Calculated properties

We ran r²SCAN+D3(BJ) on ordered BaTe0.25S0.75 [Pm-3m, no. 221] and found that its alloy formation enthalpy from the Fm-3m parent compounds BaS and BaTe is 78.12 meV per atom.